Simulation summary

Formula; Space group; Case; Theory; Remark; Result
intermetallic Ag2ScAl; Fm-3m; -; r²SCAN + spin-orbit coupling + Boltzmann transport; the same calculation in r2SCAN missed its lab check; "phonon-limited resistivity at 295 K 17.7 μΩ cm; phonon-limited resistivity at 373 K 22.6 μΩ cm; phonon-limited resistivity at 673 K 40.9 μΩ cm"
gaseous YOF; -; name: fluorooxoyttrium; binary-encounter-Bethe (BEB) theory on Hartree-Fock orbitals with an ωB97M-V threshold; "not checked against measurements; Hartree-Fock's electronic state may differ from DFT's"; "total electron-impact ionization cross section at 10 eV 0.345 Å²; total electron-impact ionization cross section at 12 eV 1.08 Å²; total electron-impact ionization cross section at 15 eV 2.05 Å²; total electron-impact ionization cross section at 20 eV 3.64 Å²; total electron-impact ionization cross section at 30 eV 5.60 Å²; total electron-impact ionization cross section at 50 eV 7.39 Å²"